Calculated properties

amorphous In-Ga-Zn-O (In:Ga:Zn = 2:1:1), O atom (bonded to 3 In and 1 Zn; 3.24 Å from the defect) at an O vacancy (charge 0; the missing O was bonded to 2 In, 1 Ga and 1 Zn; nearest metals Ga at 1.7 Å, In at 2.0 Å, In at 2.2 Å, Zn at 2.2 Å and Zn at 3.1 Å) / DFT (r2SCAN) (remark: such values missed their lab check; a learned potential made the glass; it may ionize in a larger cell) / ¹⁷O quadrupole coupling C_Q (eQV_zz/h): 1.79 MHz / η (EFG): 0.87
InGaZnO4 with an amorphous structure, O atom (bonded to 1 In and 2 Ga; 2.75 Å from the defect) at an O vacancy holding one H (charge -1; as H on metal; the missing O was bonded to 1 In, 1 Ga and 1 Zn; nearest metals In at 1.6 Å, Ga at 1.7 Å, Zn at 2.5 Å, Zn at 2.7 Å and Ga at 3.7 Å) / DFT (r2SCAN) (remark: such values missed their lab check; a learned potential made the glass; metals trap two of the electrons, and in HSE06 such forms are almost never as stable as charge +1) / ¹⁷O quadrupole coupling C_Q (eQV_zz/h): 4.87 MHz / η (EFG): 0.56
amorphous In-Ga-Zn-O (In:Ga:Zn = 1:1:2), O atom (bonded to 2 In, 1 Ga and 1 Zn; 2.96 Å from the defect) at an O vacancy holding one H (charge +1; as H on metal; the missing O was bonded to 1 Ga and 2 Zn; nearest metals Zn at 1.7 Å, Zn at 1.8 Å, Ga at 2.6 Å, Zn at 3.1 Å and Ga at 3.2 Å) / LAK on r²SCAN geometries (remark: such values missed their lab check; a learned potential made the glass) / ¹⁷O quadrupole coupling C_Q (eQV_zz/h): 4.11 MHz
amorphous In-Ga-Zn-O (In:Ga:Zn = 5:1:3), O atom (bonded to 2 In and 1 Ga; 1.72 Å from the defect) at interstitial H (charge -1; as a hydroxyl; nearest metals Zn at 2.4 Å, In at 2.5 Å, In at 2.6 Å, In at 2.9 Å and In at 3.1 Å) / HSE06 on r²SCAN geometries (remark: such values missed their lab check; a learned potential made the glass; it may ionize in a larger cell; metals trap two of the electrons, and in HSE06 such forms are almost never as stable as charge +1; includes a lasting rearrangement of the glass) / ¹⁷O quadrupole coupling C_Q (eQV_zz/h): 3.82 MHz
amorphous In-Ga-Zn-O (In:Ga:Zn = 3:1:1), O atom (bonded to 4 In; 2.36 Å from the defect) at an O vacancy (charge +2; the missing O was bonded to 4 In; nearest metals In at 2.4 Å, Ga at 2.4 Å, In at 2.6 Å, In at 2.7 Å and In at 2.7 Å) / DFT (r2SCAN) (remark: such values missed their lab check; a learned potential made the glass; the structure isn't a minimum in HSE06) / ¹⁷O quadrupole coupling C_Q (eQV_zz/h): -3.46 MHz / η (EFG): 0.53
amorphous In-Ga-Zn-O (In:Ga:Zn = 4:2:3), O atom (bonded to 3 In and 1 Zn; 2.70 Å from the defect) at an O vacancy holding one H (charge -1; as H on metal; the missing O was bonded to 2 In and 1 Zn; nearest metals In at 1.7 Å, In at 2.1 Å, Zn at 2.1 Å, In at 3.4 Å and In at 3.5 Å) / DFT (r2SCAN) (remark: such values missed their lab check; a learned potential made the glass; metals trap two of the electrons, and in HSE06 such forms are almost never as stable as charge +1) / ¹⁷O quadrupole coupling C_Q (eQV_zz/h): 1.75 MHz / η (EFG): 0.68
amorphous In-Ga-Zn-O (In:Ga:Zn = 2:1:3), O atom (bonded to 1 In and 2 Zn at 1.90 to 2.09 Å), pristine structure from quench run 2 / LAK on r²SCAN geometries (remark: such values missed their lab check; a learned potential made the glass) / ¹⁷O quadrupole coupling C_Q (eQV_zz/h): 2.89 MHz
Ga2O3 with an amorphous structure, O atom (bonded to 3 Ga; 3.52 Å from the defect) at interstitial H (charge -1; as H on metal; nearest metals Ga at 1.5 Å, Ga at 3.0 Å, Ga at 3.1 Å, Ga at 3.1 Å and Ga at 3.2 Å) / HSE06 on r²SCAN geometries (remark: such values missed their lab check; a learned potential made the glass; usually not the lowest form at this charge; the sign means little, as η is near 1) / ¹⁷O quadrupole coupling C_Q (eQV_zz/h): 4.66 MHz
amorphous In-Ga-Zn-O (In:Ga:Zn = 1:3:2), O atom (bonded to 1 In, 1 Ga and 1 Zn at 1.80 to 2.07 Å), pristine structure from quench run 1 / HSE06 on r²SCAN geometries (remark: such values missed their lab check; a learned potential made the glass) / ¹⁷O quadrupole coupling C_Q (eQV_zz/h): 3.66 MHz
indium zinc oxide (amorphous, 1 In per 3 Zn), O atom (bonded to 2 In and 2 Zn; 3.58 Å from the defect) at an O vacancy (charge 0; the missing O was bonded to 1 In and 3 Zn; nearest metals Zn at 1.7 Å, In at 1.9 Å, Zn at 1.9 Å, Zn at 2.2 Å and Zn at 3.0 Å) / HSE06 on r²SCAN geometries (remark: such values missed their lab check; a learned potential made the glass; it may ionize in a larger cell; the sign means little, as η is near 1) / ¹⁷O quadrupole coupling C_Q (eQV_zz/h): 3.90 MHz